Task: estimate the SevenNet-l3i5 (machine-learned potential) result for Ti4Ir4SiGe3 (space group Pm, No. 6).
Answer: energy of mixing from TiIrSi and TiIrGe in the Pnma structure -1.893 meV/atom